We ran r2SCAN on IrPd2In3 (Cmmm) and found that its colour CIELAB (L*) is 69, its colour CIELAB (a*) is 1, its colour CIELAB (b*) is -1 and its colour CIELAB (C*) is 2.
When the Ba-Sr-Ga-Sn compound Ba2Sr3Ga5Sn (P-6m2) is calculated with r2SCAN, the colour CIELAB (L*) is 78, the colour CIELAB (a*) is -5, the colour CIELAB (b*) is 5 and the colour CIELAB (C*) is 7.
When hafnium titanium indium carbide (HfTi3In2C2) (P3m1) is calculated with r2SCAN, the colour CIELAB (L*) is 77, the colour CIELAB (a*) is -1, the colour CIELAB (b*) is 5 and the colour CIELAB (C*) is 5.
When Pd7InBi2As2 (C2/m) is calculated with r2SCAN, the colour CIELAB (L*) is 85, the colour CIELAB (a*) is 0.00, the colour CIELAB (b*) is 4 and the colour CIELAB (C*) is 4.